{"formula": "Sc3NbCo8", "sg": "R3m", "xc": "r2SCAN meta-GGA", "resistivity × MFP, worst axis [×10⁻¹⁶ Ω m²]": 17.7, "transport spin polarisation [%]": 10}
{"formula": "Ba2LuRhO6", "sg": "Fm-3m, no. 225", "xc": "r2SCAN meta-GGA", "formation energy from the elements [eV atom⁻¹]": -2.6}
{"formula": "La2Ir4CuAs3", "sg": "P-4m2, no. 115", "xc": "r2SCAN meta-GGA", "CIE L*": 75, "redness (a*)": 0.00, "yellowness (b*)": 4, "metric chroma C*ab": 4}
{"formula": "CaMg4Au2", "sg": "P42/mnm, no. 136", "xc": "r2SCAN meta-GGA", "Ca 3d partial density of states at the Fermi level per eV per Ca atom": 0.49, "Au 5d partial density of states at the Fermi level per eV per Au atom": 0.036}
{"formula": "β-CoSO4", "xc": "r²SCAN+U", "elastic modulus c11 [GPa]": 191, "elastic modulus c12 [GPa]": 62.7, "elastic modulus c13 [GPa]": 71.6, "elastic modulus c22 [GPa]": 122, "elastic modulus c23 [GPa]": 42.7, "elastic modulus c33 [GPa]": 122}
{"formula": "LiAgFeBr5", "sg": "C2/c", "xc": "r²SCAN+U+rVV10", "in-plane electron effective mass [mₑ]": 38, "electron density-of-states effective mass [mₑ]": 20, "conduction-band effective DOS at 300 K [cm^-3]": 2.3e+21, "separation between the lowest conduction band and the next one of the same spin [eV]": 0.00, "hole effective mass [mₑ]": 4.0, "mh* (∥ layers) [mₑ]": 5.3}
{"formula": "Ca3AuGa3Sn2", "sg": "P-62m", "xc": "r2SCAN meta-GGA", "unscreened plasma frequency [eV]": 3.17, "Fermi-surface rms average of vF [×10⁵ m/s]": 6.88, "product of resistivity and mean free path [×10⁻¹⁶ Ω m²]": 34.5, "minimum unscreened plasma frequency [eV]": 2.97, "largest principal value of ωp [eV]": 3.54, "ρλ along the most favorable axis [×10⁻¹⁶ Ω m²]": 26.5}
{"formula": "Fe14CoGe", "sg": "Cmmm", "xc": "r2SCAN meta-GGA", "remark": "metallic, and in good metals electrons carry most of the heat", "bulk/shear modulus ratio": 2.33, "vl [km/s]": 5.84, "shear sound velocity [km/s]": 3.05, "mean sound velocity vm [km/s]": 3.41, "θ_Debye [K]": 446, "minimal lattice thermal conductivity (k_min) [W/m-K]": 1.3}